r2SCAN+rVV10 predicts that the reaction CoCp2 → C10H9Co* + H* (by C-H scission, and then H2O leaves to the gas, taking the surface's OH with it; CoCp2 = bis(cyclopentadienyl)cobalt) on non-crystalline RuO2 skin on Ru(0001) carrying 3.8 OH groups per nm² (native oxide of ruthenium, modelled) (1.57 nm² supercell) (remark: one patch of a glass that a learned potential made) has a H–O bond length of the newly formed bond in the product of 0.97 angstrom.